{"formula": "α-In2Se3-structured Al2Te3 single layer", "case": "in a form with sixfold metals and the middle anion off-centre, on the polar form's lattice", "xc": "DFT-PBEsol", "remark": "not checked against measurements; the gap closes away from the polar form, so it's sensitive to the k-mesh", "energy relative to the polar form [meV per 5-atom cell]": 38.91}
{"formula": "added Ti atom in a-In2O3", "case": "defect charge +4, E_F at mid-gap, mean over cells (lowest-energy site in each)", "xc": "PBEsol on r2SCAN geometries", "remark": "not checked against measurements; a learned potential made the glass", "solution energy (against bulk Ti) [eV]": -9.63, "solution energy (against a free Ti atom) [eV]": -15.45}
{"formula": "anatase TiO2", "sg": "I41/amd", "case": "N on O's site next to N on O's site, charge +1, spin 1/2, about Cs symmetry, nucleus: Ti with 5 O at 1.93 to 2.01 Å and 1 N at 2.05 Å, 2.05 Å from the atom with the most spin", "xc": "hybrid DFT (HSE06)", "remark": "hardly checked against measurements for such a metal; this charge is never the stable one; much of the isotropic part may be the PAW potential's error; the orbital term is left out, and may be large", "principal ⁴⁷Ti hyperfine value (smallest in size) [MHz]": 6.65, "principal ⁴⁷Ti hyperfine value (middle in size) [MHz]": 7.59, "principal ⁴⁷Ti hyperfine value (largest in size) [MHz]": 14.9, "core-polarization part of the isotropic ⁴⁷Ti hyperfine coupling [MHz]": 8.34}
{"formula": "α-cristobalite SiO2(101) with 4.9 Cl per nm²", "case": "etch step (*O)2SiCl2 + HCl(g) → (*O)SiCl3 + *OH (HCl breaking the Si-O back bond; once the site has reacted with 1 HCl), 1.63 nm² cell", "xc": "HSE06-D3(BJ)//r2SCAN+rVV10", "theoretical gap of the thin slab with its surface states (before the step) [eV]": 7.38, "highest occupied level of the slab (before the step, relative to vacuum) [eV]": -8.96, "lowest unoccupied level of the slab (before the step, relative to vacuum) [eV]": -1.57, "theoretical gap of the thin slab with its surface states (at the transition state) [eV]": 6.28, "theoretical gap of the thin slab with its surface states (with the products adsorbed) [eV]": 7.17}